DFT results

r2SCAN on HSE06 geometries gives a vacancy on the Si sublattice in hafnon (hafnium orthosilicate) (charge 0, spin 1, about C1 symmetry, nucleus: Si with 4 O at 1.62 to 1.64 Å, 3.08 Å from the atom with the most spin) (remark: a lower, rearranged state exists; the state is in doubt; the isotropic part lacks core polarization) an isotropic ²⁹Si hyperfine parameter A_iso of 0.56 MHz and a b(²⁹Si) (A∥ = a + 2b) of -0.40 MHz.
HSE06 predicts that a Si dangling bond (backed by three Si, a centre of the Pb family) near the interface of SiO2 on Si(111) (0.9 Å into the Si from interface 2, Fermi level at the VBM of Si, against H2 molecules) (remark: one site in one model; not checked against measurements) has an E^f (q = +1), H-passivated site as reference of 1.09 eV, an E^f (q = 0), H-passivated site as reference of 1.18 eV and an E^f (q = -1), H-passivated site as reference of 2.13 eV.
PBE0-D3(BJ)/SMD//B3LYP-D4 predicts that the aqueous cleavage of the Si-O bond of SiF-O at a corner of the cage Si4O6, whose other corners bear H (a cluster model of SiO2) by F⁻ (3 further explicit waters, etchant at 1 mol/L, associative path) (remark: this method missed its lab check; the change with temperature is unreliable; rough, as its top isn't a saddle) has a log10 of the per-bond transition state theory rate in s⁻¹ at 80 °C in 1 M etchant of 5.4.
HSE06 (relaxed in HSE06) gives fluorine interstitial (F_i) in amorphous In-Zn oxide with In:Zn = 2:1 (site of a three-coordinate fluoride anion at charge -1, F bound to two Zn atoms at 2.05 and 2.34 Å and one In at 2.25 Å, Fermi energy at the conduction band edge, with respect to ½F2) (remark: a learned potential made the glass; not checked against measurements; one site in one model) a ΔE_f (charge -1) of -2.88 eV.
HSE06 on r2SCAN geometries gives an O atom (bonded to 1 In, 1 Ga and 1 Zn at 1.84 to 2.15 Å) in In-Ga-Zn oxide (amorphous, 2:1:1 metal atomic ratio) (non-defective cell, melt-quench realization 4) (remark: such values missed their lab check; a learned potential made the glass) a ¹⁷O quadrupole coupling constant (C_Q) of 5.34 MHz.
r2SCAN+rVV10 gives the reaction [CHO2]* + MoCl5 → Cl* + [CHO2]MoCl4 at a full inhibitor layer of HCOOH (bound by HCOOH + OH* → CHO2* + H2O; 4.1 per nm²), less one molecule per cell, on amorphous SiO2 with 4.1×10¹⁴ OH/cm² (1.45 nm² supercell) (remark: not checked against measurements; one patch of a glass that a learned potential made; the slab has a lower form) a reaction energy from the separated reactants to the adsorbed products of -0.49 eV.
PBEsol gives polar orthorhombic (Pca21) HfO2 with Mg on 3.12% of the cation sites and compensating vacancies on 1.56% of the O sites ((001) film at 0% biaxial strain, one quasi-random Hf31MgO63 cell) (remark: not checked against measurements) a mean static dielectric constant at fixed strain of 22.0, an ε_zz^S (static, z along the film normal) of 22.5, an average ion-clamped dielectric constant ε_∞ of 5.06, a static relative permittivity ε_r along the long axis a at constant strain of 19.6, a constant-strain static dielectric constant, b-axis component of 23.9 and an ε_c at fixed strain (static, polar axis) of 22.5.
rev-vdW-DF2 predicts that the elementary step Ti(NH)Cl4* → TiCl4* + NH* on TiN(100) with mixed N/Ti termination (remark: this method puts whole depositions too far uphill) has a reaction energy relative to isolated adsorbed species, without coadsorbate interactions of 0.31 eV.